Calculated properties

As measured, CaZrO3 (Pnma) has a thermal conductivity of 4.6 W/(m K) (commercial dielectric ceramic grade).
Q: What does DFT (PBEsol) give for CaZrO3 (calcium zirconate) [No. 161]?
A: The lowest zone-center optical phonon frequency (negative if imaginary) is 176.4 cm^-1, the relative permittivity εr (electronic contribution, averaged over directions) is 4.526, the mean κ_lat (T = 300 K) is 8.127 W/m-K, the basal-plane (⊥ c) lattice thermal conductivity at T = 300 K is 8.220 W/m-K, the κL,c(300 K) is 7.943 W/m-K and the directionally averaged lattice thermal conductivity at 300 K without isotope scattering is 8.193 W/m-K.

Q: What does r2SCAN meta-GGA give for CaZrHf2O7 [No. 5] (+2% biaxial strain in the (001) plane)?
A: The lowest zone-center optical phonon frequency (negative if imaginary) is 61.41 cm^-1.

Task: estimate the DFT (PBEsol) result for TaZr4Zn3 [No. 123].
Answer: lowest zone-center optical phonon frequency (negative if imaginary) 66.65 cm^-1

Task: estimate the DFT (PBEsol) result for InGa5P4As2 [No. 156].
Answer: lowest zone-center optical phonon frequency (negative if imaginary) 35.56 cm^-1

Task: estimate the HSE06 hybrid DFT result for MgTi2Cr [P4/mmm].
Answer: lowest zone-center optical phonon frequency (negative if imaginary) 114.4 cm^-1

Task: estimate the DFT (PBEsol) result for PbGe3 [No. 166].
Answer: lowest zone-center optical phonon frequency (negative if imaginary) 24.62 cm^-1

In the lab, ZnSiP2 (I-42d) at ambient pressure shows an electronic permittivity of 9.68 (along c, 300 K, infrared reflectivity) and a refractive index of 3.31 (at 600 nm, in the basal plane, 300 K).
Q: What does r2SCAN meta-GGA give for chalcopyrite zinc silicon phosphide [No. 122] (at 10 GPa)?
A: The lowest zone-center optical phonon frequency (negative if imaginary) is 98.89 cm^-1, the relative permittivity εr (electronic contribution, averaged over directions) is 9.500 and the directionally averaged long-wavelength refractive index is 3.082.

Task: estimate the DFT (PBEsol) result for MoBiAs [No. 36].
Answer: lowest zone-center optical phonon frequency (negative if imaginary) 61.53 cm^-1

Q: What does r2SCAN meta-GGA give for Zn2SnPbSb4 [No. 82] (at 6 GPa)?
A: The lowest zone-center optical phonon frequency (negative if imaginary) is 26.25 cm^-1.

Q: What does r2SCAN meta-GGA give for Bi2S3 (bismuth sulfide) [No. 11] (on the lattice of Bi2Se3)?
A: The lowest zone-center optical phonon frequency (negative if imaginary) is 22.18 cm^-1.

Q: What does r2SCAN meta-GGA give for BaIrNiCu [No. 160] (+1.6% biaxial strain in the (0001) plane, other dimensions held)?
A: The lowest zone-center optical phonon frequency (negative if imaginary) is 43.59 cm^-1.

Q: What does DFT (PBEsol) give for MgScCuZn [No. 216]?
A: The lowest zone-center optical phonon frequency (negative if imaginary) is 108.3 cm^-1.

Q: What does HSE06+D3(BJ) give for AuGaSSe [No. 186]?
A: The lowest zone-center optical phonon frequency (negative if imaginary) is 13.36 cm^-1.

Task: estimate the PET-OMAD-S (machine-learned potential) result for Ga4SnSb2Te [No. 121].
Answer: lowest zone-center optical phonon frequency (negative if imaginary) 51.15 cm^-1, mean κ_lat (T = 300 K) 10.85 W/m-K, basal-plane (⊥ c) lattice thermal conductivity at T = 300 K 11.28 W/m-K, κL,c(300 K) 9.969 W/m-K and directionally averaged lattice thermal conductivity at 300 K without isotope scattering 11.01 W/m-K

Task: estimate the PET-OMat-S (machine-learned potential) result for Pd4Si [No. 65].
Answer: lowest zone-center optical phonon frequency (negative if imaginary) 86.04 cm^-1

Task: estimate the rVV10 result for LaF2Cl [R-3m].
Answer: lowest zone-center optical phonon frequency (negative if imaginary) 53.38 cm^-1

Q: What does HSE06 hybrid DFT give for In3VO4 [Imm2]?
A: The lowest zone-center optical phonon frequency (negative if imaginary) is 18.65 cm^-1.

Task: estimate the rVV10 result for 3R-niobium diselenide (-0.5% biaxial strain in the (0001) plane).
Answer: lowest zone-center optical phonon frequency (negative if imaginary) 124.0 cm^-1

Q: What does vdW-DF3-opt1 give for pyrite-type silica?
A: The lowest zone-center optical phonon frequency (negative if imaginary) is 324.4 cm^-1.

Task: estimate the EAM (force field) result for PdNi2Al [No. 123] (at 5 GPa).
Answer: lowest zone-center optical phonon frequency (negative if imaginary) 140.6 cm^-1

Task: estimate the r2SCAN meta-GGA result for ordered Cs0.5Rb0.5HS [No. 6] (+1.5% biaxial strain in the (100) plane).
Answer: lowest zone-center optical phonon frequency (negative if imaginary) 30.80 cm^-1

Q: What does DFT (PBEsol) give for TaNb5S6 [No. 162] (+1% biaxial strain in the (0001) plane)?
A: The lowest zone-center optical phonon frequency (negative if imaginary) is 106.4 cm^-1.

Q: What does MACE-MPA-0 (machine-learned potential) give for L12 TiIr3 [Pm-3m] (+2% biaxial strain in the (111) plane, other dimensions held)?
A: The lowest zone-center optical phonon frequency (negative if imaginary) is 107.2 cm^-1.

Task: estimate the BEEF-vdW result for MgZrPd2 [Fm-3m].
Answer: lowest zone-center optical phonon frequency (negative if imaginary) 91.85 cm^-1

Q: What does PET-OMAD-S (machine-learned potential) give for InAlTe3 [No. 155]?
A: The lowest zone-center optical phonon frequency (negative if imaginary) is 38.35 cm^-1.

Task: estimate the DFT (PBEsol) result for Mg7Se6Te [No. 160].
Answer: lowest zone-center optical phonon frequency (negative if imaginary) 22.75 cm^-1, relative permittivity εr (electronic contribution, averaged over directions) 4.930 and directionally averaged long-wavelength refractive index 2.220

Q: What does DFT (PBEsol) give for WGa2 [No. 63]?
A: The lowest zone-center optical phonon frequency (negative if imaginary) is 100.8 cm^-1.

Q: What does r2SCAN meta-GGA give for ZrSiCSn [No. 156]?
A: The lowest zone-center optical phonon frequency (negative if imaginary) is 17.73 cm^-1.

Q: What does DFT (PBEsol) give for ThSiSe [I4/mmm] (+3% shear strain between [110] and [001])?
A: The lowest zone-center optical phonon frequency (negative if imaginary) is -150.6 cm^-1.

Q: What does r2SCAN+D3(BJ) give for ordered Ga0.625Al0.375Te0.125Se0.875 [No. 156] (-2.25% biaxial strain in the (0001) plane)?
A: The lowest zone-center optical phonon frequency (negative if imaginary) is 12.01 cm^-1.

Task: estimate the r2SCAN+rVV10 result for VPb2I6 [No. 12].
Answer: lowest zone-center optical phonon frequency (negative if imaginary) 14.00 cm^-1

Q: What does r2SCAN meta-GGA give for CoNi3 [No. 139]?
A: The lowest zone-center optical phonon frequency (negative if imaginary) is 203.3 cm^-1.